Q: What does r2SCAN+U give for tetragonal spinel copper chromite?
A: The square root of the per-axis mean-square displacement (MSD) of Cu at 298 K is 0.103 angstrom, the square root of the per-axis mean-square displacement (MSD) of Cr at 298 K is 0.058 angstrom and the square root of the per-axis mean-square displacement (MSD) of O at 298 K is 0.067 angstrom.

Task: estimate the r2SCAN result for LiEuPS4 (I41/acd).
Answer: square root of the per-axis mean-square displacement (MSD) of Li at 298 K 0.175 angstrom, square root of the per-axis mean-square displacement (MSD) of Eu at 298 K 0.122 angstrom, square root of the per-axis mean-square displacement (MSD) of P at 298 K 0.105 angstrom and square root of the per-axis mean-square displacement (MSD) of S at 298 K 0.126 angstrom

Task: estimate the r2SCAN result for RhSn$_2$ (No. 140).
Answer: square root of the per-axis mean-square displacement (MSD) of Rh at 298 K 0.089 angstrom and square root of the per-axis mean-square displacement (MSD) of Sn at 298 K 0.081 angstrom

Q: What does r2SCAN give for PbBAsO$_5$ (No. 144)?
A: The square root of the per-axis mean-square displacement (MSD) of Pb at 298 K is 0.106 angstrom, the square root of the per-axis mean-square displacement (MSD) of B at 298 K is 0.082 angstrom, the square root of the per-axis mean-square displacement (MSD) of As at 298 K is 0.080 angstrom and the square root of the per-axis mean-square displacement (MSD) of O at 298 K is 0.116 angstrom.

Q: What does r2SCAN give for monoclinic europia?
A: The square root of the per-axis mean-square displacement (MSD) of Eu at 298 K is 0.077 angstrom and the square root of the per-axis mean-square displacement (MSD) of O at 298 K is 0.100 angstrom.

Q: What does r2SCAN give for V$_2$GaC (No. 194)?
A: The square root of the per-axis mean-square displacement (MSD) of V at 298 K is 0.054 angstrom, the square root of the per-axis mean-square displacement (MSD) of Ga at 298 K is 0.077 angstrom and the square root of the per-axis mean-square displacement (MSD) of C at 298 K is 0.060 angstrom.

Task: estimate the r2SCAN result for BaBr$_2$·2H$_2$O (No. 15).
Answer: square root of the per-axis mean-square displacement (MSD) of Ba at 298 K 0.129 angstrom, square root of the per-axis mean-square displacement (MSD) of O at 298 K 0.143 angstrom, square root of the per-axis mean-square displacement (MSD) of H at 298 K 0.204 angstrom and square root of the per-axis mean-square displacement (MSD) of Br at 298 K 0.144 angstrom

Task: estimate the r2SCAN result for SrZrTeO$_6$ (No. 163).
Answer: square root of the per-axis mean-square displacement (MSD) of Sr at 298 K 0.093 angstrom, square root of the per-axis mean-square displacement (MSD) of Zr at 298 K 0.085 angstrom, square root of the per-axis mean-square displacement (MSD) of Te at 298 K 0.070 angstrom and square root of the per-axis mean-square displacement (MSD) of O at 298 K 0.095 angstrom

Task: estimate the r2SCAN result for EuIr$_4$In$_2$Ge$_4$ (No. 121).
Answer: square root of the per-axis mean-square displacement (MSD) of Eu at 298 K 0.095 angstrom, square root of the per-axis mean-square displacement (MSD) of Ir at 298 K 0.062 angstrom, square root of the per-axis mean-square displacement (MSD) of In at 298 K 0.085 angstrom and square root of the per-axis mean-square displacement (MSD) of Ge at 298 K 0.073 angstrom

Q: What does r2SCAN give for BaSm$_2$O$_4$ (No. 62)?
A: The square root of the per-axis mean-square displacement (MSD) of Ba at 298 K is 0.085 angstrom, the square root of the per-axis mean-square displacement (MSD) of Sm at 298 K is 0.069 angstrom and the square root of the per-axis mean-square displacement (MSD) of O at 298 K is 0.087 angstrom.

Task: estimate the r2SCAN result for La$_3$FeInS$_7$ (No. 173).
Answer: square root of the per-axis mean-square displacement (MSD) of La at 298 K 0.101 angstrom, square root of the per-axis mean-square displacement (MSD) of Fe at 298 K 0.115 angstrom, square root of the per-axis mean-square displacement (MSD) of In at 298 K 0.105 angstrom and square root of the per-axis mean-square displacement (MSD) of S at 298 K 0.103 angstrom

Q: What does r2SCAN give for Re$_3$As$_7$ (No. 229)?
A: The square root of the per-axis mean-square displacement (MSD) of Re at 298 K is 0.057 angstrom and the square root of the per-axis mean-square displacement (MSD) of As at 298 K is 0.064 angstrom.

Task: estimate the r2SCAN result for C14 zirconium dialuminide.
Answer: square root of the per-axis mean-square displacement (MSD) of Zr at 298 K 0.060 angstrom and square root of the per-axis mean-square displacement (MSD) of Al at 298 K 0.073 angstrom

Q: What does r2SCAN give for α-titanium?
A: The square root of the per-axis mean-square displacement (MSD) of Ti at 298 K is 0.082 angstrom.

Q: What does r2SCAN give for hexagonal strontium aluminate (No. 173)?
A: The square root of the per-axis mean-square displacement (MSD) of Sr at 298 K is 0.097 angstrom, the square root of the per-axis mean-square displacement (MSD) of Al at 298 K is 0.075 angstrom and the square root of the per-axis mean-square displacement (MSD) of O at 298 K is 0.106 angstrom.

Task: estimate the r2SCAN result for Pr$_4$NS$_3$Cl$_3$ (No. 186).
Answer: square root of the per-axis mean-square displacement (MSD) of Pr at 298 K 0.110 angstrom, square root of the per-axis mean-square displacement (MSD) of N at 298 K 0.089 angstrom, square root of the per-axis mean-square displacement (MSD) of S at 298 K 0.116 angstrom and square root of the per-axis mean-square displacement (MSD) of Cl at 298 K 0.131 angstrom

Q: What does r2SCAN give for Nb$_2$Co$_2$GaBi (No. 122)?
A: The square root of the per-axis mean-square displacement (MSD) of Nb at 298 K is 0.061 angstrom, the square root of the per-axis mean-square displacement (MSD) of Co at 298 K is 0.062 angstrom, the square root of the per-axis mean-square displacement (MSD) of Ga at 298 K is 0.070 angstrom and the square root of the per-axis mean-square displacement (MSD) of Bi at 298 K is 0.061 angstrom.

Task: estimate the r2SCAN+rVV10 result for CuGa$_3$As$_2$Te$_2$ (No. 115).
Answer: square root of the per-axis mean-square displacement (MSD) of Cu at 298 K 0.120 angstrom, square root of the per-axis mean-square displacement (MSD) of Ga at 298 K 0.098 angstrom, square root of the per-axis mean-square displacement (MSD) of As at 298 K 0.089 angstrom and square root of the per-axis mean-square displacement (MSD) of Te at 298 K 0.096 angstrom

Q: What does r2SCAN give for La$_3$NbO$_7$ (No. 62)?
A: The square root of the per-axis mean-square displacement (MSD) of La at 298 K is 0.080 angstrom, the square root of the per-axis mean-square displacement (MSD) of Nb at 298 K is 0.069 angstrom and the square root of the per-axis mean-square displacement (MSD) of O at 298 K is 0.108 angstrom.

Task: estimate the r2SCAN+rVV10 result for Rb$_2$MnP$_2$S$_6$ (No. 14).
Answer: square root of the per-axis mean-square displacement (MSD) of Rb at 298 K 0.184 angstrom, square root of the per-axis mean-square displacement (MSD) of Mn at 298 K 0.144 angstrom, square root of the per-axis mean-square displacement (MSD) of P at 298 K 0.117 angstrom and square root of the per-axis mean-square displacement (MSD) of S at 298 K 0.146 angstrom

Task: estimate the r2SCAN result for YCuSe$_2$ (No. 156).
Answer: square root of the per-axis mean-square displacement (MSD) of Y at 298 K 0.093 angstrom, square root of the per-axis mean-square displacement (MSD) of Cu at 298 K 0.122 angstrom and square root of the per-axis mean-square displacement (MSD) of Se at 298 K 0.091 angstrom

Task: estimate the r2SCAN result for Tl2SiF6 (Fm-3m).
Answer: square root of the per-axis mean-square displacement (MSD) of Tl at 298 K 0.178 angstrom, square root of the per-axis mean-square displacement (MSD) of Si at 298 K 0.154 angstrom and square root of the per-axis mean-square displacement (MSD) of F at 298 K 0.191 angstrom

Q: What does r2SCAN give for Ag$_2$ZnSiSe$_4$ (No. 82)?
A: The square root of the per-axis mean-square displacement (MSD) of Ag at 298 K is 0.187 angstrom, the square root of the per-axis mean-square displacement (MSD) of Zn at 298 K is 0.135 angstrom, the square root of the per-axis mean-square displacement (MSD) of Si at 298 K is 0.105 angstrom and the square root of the per-axis mean-square displacement (MSD) of Se at 298 K is 0.127 angstrom.

Task: estimate the r2SCAN result for PtScTaO6 (P42nm).
Answer: square root of the per-axis mean-square displacement (MSD) of Pt at 298 K 0.047 angstrom, square root of the per-axis mean-square displacement (MSD) of Sc at 298 K 0.067 angstrom, square root of the per-axis mean-square displacement (MSD) of Ta at 298 K 0.056 angstrom and square root of the per-axis mean-square displacement (MSD) of O at 298 K 0.074 angstrom